1. cubic Fe2MoAl (Fm-3m): r2SCAN colour CIELAB (L*) 79, colour CIELAB (a*) 2, colour CIELAB (b*) -3, colour CIELAB (C*) 4
2. hexagonal BaSi3 (P63/mmc): r2SCAN colour CIELAB (L*) 77, colour CIELAB (a*) -4, colour CIELAB (b*) 3, colour CIELAB (C*) 5
3. trigonal EuCd2P2 (P-3m1): r2SCAN colour CIELAB (L*) 66, colour CIELAB (a*) 0.00, colour CIELAB (b*) -8, colour CIELAB (C*) 8
4. Sr2PdAu4Ga3 (P-4m2): r2SCAN colour CIELAB (L*) 84, colour CIELAB (a*) 0.00, colour CIELAB (b*) 3, colour CIELAB (C*) 3
5. orthorhombic Pd5Pt (Cmmm): r2SCAN colour CIELAB (L*) 88, colour CIELAB (a*) 1, colour CIELAB (b*) 2, colour CIELAB (C*) 3
6. Zr2ZnSi (Amm2): r2SCAN colour CIELAB (L*) 73, colour CIELAB (a*) 2, colour CIELAB (b*) 3, colour CIELAB (C*) 4
7. hexagonal NbNiCu (P-6m2): r2SCAN colour CIELAB (L*) 81, colour CIELAB (a*) -3, colour CIELAB (b*) -5, colour CIELAB (C*) 6
8. NiS2 (P21/c): r2SCAN+rVV10 colour CIELAB (L*) 66, colour CIELAB (a*) 0.00, colour CIELAB (b*) 2, colour CIELAB (C*) 2
9. tetragonal Ni2RuRh5 (I4/mmm): r2SCAN colour CIELAB (L*) 90, colour CIELAB (a*) 0.00, colour CIELAB (b*) 3, colour CIELAB (C*) 3
10. LaScIn (P4/nmm): r2SCAN colour CIELAB (L*) 76, colour CIELAB (a*) 6, colour CIELAB (b*) 1, colour CIELAB (C*) 6
11. CaScPd (P4/nmm): r2SCAN colour CIELAB (L*) 78, colour CIELAB (a*) 4, colour CIELAB (b*) 16, colour CIELAB (C*) 16
12. tetragonal BaIr2GeAs (I4mm): r2SCAN colour CIELAB (L*) 73, colour CIELAB (a*) 7, colour CIELAB (b*) 8, colour CIELAB (C*) 11